Computed values

Calculations on a Nb substitutional on U in Cs2UO4 [I4/mmm, No. 139] (1 in 5) with HSE (remark: doubtful: it includes the strain energy of another functional's geometry) yield a substitution energy of 6.22 eV. Calculations on a Zn substitutional on Sn in Ba4CaAl5Sn [P-6m2, No. 187] (1 in 4) with GGA-PBEsol yield a substitution energy of 2.02 eV.